formula & symmetry & functional & E$_{f}$ [eV/atom] \\
\hline
PtTa & Pmma & r2SCAN+SOC & -0.66 \\